an O vacancy near the SiO2/Si0.5Ge0.5(001) interface, with Si0.5Ge0.5 strained to Si (at a depth of 0.7 Å in amorphous SiO2 from interface 2, 2-fold coordinated by Si) was studied in r2SCAN (remark: one site in one model; shallow levels aren't counted), where its stable charge across the gap of Si0.5Ge0.5 equals 0.00 e.